We ran HSE06 on La2CdCl8 (C2/m) and found that its theoretical E_gap is 5.17 eV.
We ran HSE06 on tetragonal KClF (I4/mmm, tetragonal) and found that its theoretical E_gap is 4.38 eV.
When monoclinic NdKSiSe4 (P21, monoclinic) is calculated with HSE06 (remark: 4f levels left out), the theoretical E_gap is 2.95 eV.
We ran HSE06 on monoclinic CuKCsCl4 (P21/m, monoclinic) and found that its theoretical E_gap is 2.45 eV.
We ran HSE06 on monoclinic Fe3ZnCa4Si8O24 (P2, monoclinic) and found that its theoretical E_gap is 3.50 eV.
We ran HSE06 on K2NaUBr6 (P21/c) and found that its theoretical E_gap is 3.16 eV.
When trigonal IrNiTlCl6 (P312, trigonal) is calculated with r²SCAN+U+rVV10, the theoretical E_gap is 2.20 eV.
When triclinic MoPrO4Br (P-1, triclinic) is calculated with HSE06 (remark: 4f levels left out), the theoretical E_gap is 3.15 eV.
We ran r²SCAN+rVV10 on monoclinic C7H3Cl2N (C2/m, monoclinic) and found that its theoretical E_gap is 3.35 eV.
We ran HSE06 on monoclinic EuKP4O12 (P21/c, monoclinic) and found that its theoretical E_gap is 3.73 eV.
We ran r2SCAN on tetragonal Au2RhMg3 (P4/mmm, tetragonal) and found that its theoretical E_gap is 0.00 eV.
When Rb4OBr2 (I4/mmm) is calculated with HSE06, the theoretical E_gap is 1.71 eV.
We ran HSE06 on monoclinic In3RbS5 (P2/m, monoclinic) and found that its theoretical E_gap is 2.11 eV.
We ran HSE06 on RbTlCaBr4 (I4mm) and found that its theoretical E_gap is 5.07 eV.
When NpPuO6Br2 (C2/m) is calculated with HSE06, the theoretical E_gap is 0.00 eV.
We ran HSE06 on monoclinic NiAgP4O12 (C2/c, monoclinic) and found that its theoretical E_gap is 2.35 eV.